First-principles data

Compound, Space group, Functional, Electron density of states mass [m_e], Effective density of conduction states at 300 K [per cm³], Distance to the next conduction band [eV], Hole mass [m_e], Hole density of states mass [m_e], Effective density of valence states at 300 K [per cm³]
BiScV2O8, "P-3m1, trigonal", r2SCAN, 4.1, 2.1e+20, 0.00, 1.7, 3.5, 1.6e+20